Simulation summary

With GGA-PBEsol, we obtain for Ru6Ge2Si (space group P-6) a volume of 13.8 Å³ per atom.